First-principles data

1. ScAlN$_{2}$ (space group #12), (010) face, film thickness 7.6 Å: DFT (PBEsol) ⟨d$_{NN}$⟩ 2.015 Å, extent of the slab's atomic coordinates along the surface normal 6.070 Å, smallest interatomic separation 1.912 Å
2. W3Mn (space group R-3m), (0001) surface, 4.5 Å film: DFT-LDA ⟨d$_{NN}$⟩ 2.413 Å, extent of the slab's atomic coordinates along the surface normal 3.102 Å, smallest interatomic separation 2.265 Å
3. AlAs, slab model of the (001) surface, roughly 8 Å in thickness, outermost Al sites occupied by Ga: DFT (PBE) ⟨d$_{NN}$⟩ 2.639 Å, geometric thickness (center to center of the outermost atoms) 5.431 Å, nearest-neighbour separation between a substitutional atom and the host film 2.624 Å
4. TaB (space group Cmcm), (001) surface, 9.4 Å film: DFT (PBEsol) ⟨d$_{NN}$⟩ 2.072 Å, extent of the slab's atomic coordinates along the surface normal 7.709 Å, smallest interatomic separation 1.792 Å
5. CsRb$_{4}$Ca$_{2}$As$_{3}$ (space group #139), (100) face, film thickness 5.5 Å: DFT (PBE) ⟨d$_{NN}$⟩ 3.278 Å, extent of the slab's atomic coordinates along the surface normal 9.140 Å, smallest interatomic separation 2.895 Å
6. MgZnO$_{2}$ (space group #156), (11$\bar{2}$0) face, film thickness 4.9 Å: DFT (PBE) ⟨d$_{NN}$⟩ 1.926 Å, extent of the slab's atomic coordinates along the surface normal 3.324 Å, smallest interatomic separation 1.886 Å
7. AgLiS (space group #63), (100) face, film thickness 4.5 Å: DFT-LDA ⟨d$_{NN}$⟩ 2.328 Å, extent of the slab's atomic coordinates along the surface normal 2.746 Å, smallest interatomic separation 2.316 Å
8. GaAlAs$_{2}$, slab model of the (11$\bar{2}$0) surface, ~10 Å thick ({110} of the parent cubic lattice), outermost As replaced by P: DFT (PBE) ⟨d$_{NN}$⟩ 2.420 Å, geometric thickness (center to center of the outermost atoms) 8.264 Å, nearest-neighbour separation between a substitutional atom and the host film 2.373 Å
9. SrCu2As2 (space group I4/mmm), (100) surface, 8.3 Å film: r2SCAN meta-GGA ⟨d$_{NN}$⟩ 2.527 Å, extent of the slab's atomic coordinates along the surface normal 6.557 Å, smallest interatomic separation 2.356 Å
10. alpha-GeSe (space group Pnma), sheet, 1 layer: rev-vdW-DF2 ⟨d$_{NN}$⟩ 2.539 Å, geometric thickness (center to center of the outermost atoms) 2.604 Å, lattice constant a 3.958 Å, unit cell dimension b 4.230 Å
11. GaBSb2 (space group R3m), (11-20) surface, 8.0 Å film: DFT (PBEsol) ⟨d$_{NN}$⟩ 2.352 Å, extent of the slab's atomic coordinates along the surface normal 7.201 Å, smallest interatomic separation 2.244 Å
12. In$_{3}$AlGaN$_{2}$Sb$_{3}$ (space group #8), (010) face, film thickness 6.0 Å: DFT (PBE) ⟨d$_{NN}$⟩ 2.235 Å, extent of the slab's atomic coordinates along the surface normal 5.189 Å, smallest interatomic separation 1.804 Å